Formula; Space group; Case; Theory; Remark; Eb to the dislocation (Eb > 0 attractive), EF − E_VBM = 0.09 eV [eV]; Eb to the dislocation (Eb > 0 attractive), EF − E_VBM = 0.97 eV [eV]
Si; Fd-3m, #227; Cr_i at the 90° Shockley partial, Burgers vector 1/6⟨112⟩, line along ⟨110⟩, glide plane (111), core structure: glide set, with the double-period reconstruction, one defect per 15.4 Å of line; HSE06 on r2SCAN geometries; the same calculation in r2SCAN missed its lab check; 0.50; 0.50